Compound & Space group & System & Method & Remark & Result \\
\hline
tetragonal copper indium sulfide (110) with a tetragonal CdZnTe$_2$ (100) [zincblende (110)] overlayer & - & - & r²SCAN+rVV10 & - & work of separation 0.435 J/m²; d$_{min}$ (film–substrate) 2.59 Å; interface dipole (ID) -0.456 eV \\
tetragonal iron platinum (101) on a cubic rubidium sulfide (111) substrate & - & - & r²SCAN+rVV10 with HSE06 band edges & this method failed a lab check: a barrier's change between two metals on one substrate & electron injection barrier 0.244 eV; hole injection barrier 2.72 eV \\
tetragonal Pt$_3$Ge (112) on a tetragonal zinc germanium arsenide (110) substrate & - & - & r²SCAN+rVV10 with HSE06 band edges & this method failed a lab check: a barrier's change between two metals on one substrate & electron injection barrier 0.596 eV; hole injection barrier 0.425 eV \\
cubic gallium arsenide (110) with a rhombohedral PtTe (0001) overlayer, coincidence cell 3 & - & - & r²SCAN+rVV10 & - & d$_{min}$ (film–substrate) 3.25 Å; interface dipole (ID) 0.0511 eV \\
cubic silicon (110) with a monoclinic zinc metavanadate (001) overlayer, coincidence cell 2 & - & - & r²SCAN+rVV10 & - & work of separation 0.851 J/m²; d$_{min}$ (film–substrate) 1.73 Å; interface dipole (ID) -0.0372 eV \\
Ga$_4$Sc$_3$ & Immm, No. 71 & (110) surface & r²SCAN & - & surface formation energy 1.24 J/m² \\
Im-3m Ta(110) on R-3m Ba3As2O8(01-12) & - & - & r²SCAN+rVV10 with HSE06 band edges & this method failed a lab check: a barrier's change between two metals on one substrate & electron injection barrier 1.53 eV; hole injection barrier 4.74 eV \\
orthorhombic zinc orthostannate (010) [spinel (110)] with a cubic niobium monoxide (110) overlayer, coincidence cell 2 & - & - & r²SCAN+rVV10 & this method failed a lab check: work of separation & work of separation 3.80 J/m² \\
a-Hf$_{0.6}$Ta$_{0.4}$O$_{1.6}$N$_{0.4}$ on top of 4H-SiC & - & - & dielectric-dependent PBE0 & a learned potential made the glass & calculated band gap of the dielectric 4.42 eV \\
silica (001) [P4$_3$2$_1$2] with a C49 zirconium disilicide (010) overlayer & - & - & r²SCAN+rVV10 & - & d$_{min}$ (film–substrate) 1.93 Å \\
orthorhombic BaSiN$_2$ (010) with a cubic barium oxide (100) overlayer & - & - & r²SCAN+rVV10 & - & work of separation 0.611 J/m²; d$_{min}$ (film–substrate) 2.72 Å; interface dipole (ID) 0.567 eV \\
trigonal neodymium oxyselenide (01-11) on top of cubic strontium titanate (100) & - & - & r²SCAN+rVV10 with HSE06 band edges & 4f levels left out & valence band discontinuity ΔE$_v$ (positive if higher in Nd$_2$O$_2$Se) 1.62 eV; conduction band discontinuity ΔE$_c$ (positive if higher in Nd$_2$O$_2$Se) 1.27 eV \\
Pm-3m ZrIr3(100) on Fm-3m MgSe(100), fit 2 & - & - & r²SCAN+rVV10 & - & d$_{min}$ (film–substrate) 2.55 Å; interface dipole (ID) 1.61 eV \\
P63/mmc InGaO3(10-12) on Fm-3m CaO(100) & - & - & r²SCAN+rVV10 & - & work of separation 1.35 J/m²; d$_{min}$ (film–substrate) 2.14 Å; interface dipole (ID) 2.85 eV \\
P-3m1 Hf2N2S(0001) on P-3m1 MgI2(0001) & - & - & r²SCAN+rVV10 with HSE06 band edges & - & valence band discontinuity ΔE$_v$ (positive if higher in Hf$_2$N$_2$S) 0.823 eV; conduction band discontinuity ΔE$_c$ (positive if higher in Hf$_2$N$_2$S) -1.57 eV \\
Hf$_3$O$_8$Si & P-43m, No. 215 & - & r²SCAN & - & mass density 9.20 g/cm^3; formation energy with respect to competing phases 69 meV atom⁻¹; cohesive energy (E$_{coh}$) 7.43 eV/atom \\